Calculated properties

Compound, Symmetry, Case, Method, Remark, Work function [eV]
platinum monoboride (PtB), P-3m1, "(10-10) face, film thickness 8.0 Å", MS-B86bl, doubtful, 5.26
HfIr8, I4/mmm, "(100) surface, 8.2 Å film", HSE06, -, 4.61
Al3V2(100) surface, P4/m, film thickness 9.0 Å, r2SCAN+rVV10, -, 3.96
Mo4Sc3(100) surface, I4/mmm, film thickness 7.9 Å, BEEF-vdW, -, 3.66
ordered Hf0.5Zr0.5NbN2(11-20) surface, P3m1, film thickness 7.6 Å, HSE06, -, 3.84
RhCoLa2O6(11-20) surface, R-3, film thickness 8.4 Å, r²SCAN, -, 5.07
MoTaSe4, Cm, "freestanding sheet, 2 layers thick", BEEF-vdW, doubtful, 5.51
In5Sn6, C2/m, "(110) surface, 10.8 Å film", HISS, "doubtful: the cells may differ in a second way, such as a distortion that only some of them made, so their differences needn't come from the stated change", 4.13